{"compound": "Eu₂Y₃Co₅Ga", "space_group": "Cmcm", "method": "PBE+U", "largest local magnetic moment (spin contribution) [μ_B]": 6.770}
{"compound": "TiO₂-B", "system": "-1.2% (010) biaxial strain", "method": "GLLB-SC", "theoretical VBM–CBM gap [eV]": 5.00, "experimental value": "unstrained TiO2 (bronze, TiO2(B), C2/m): band gap = 3.15 eV"}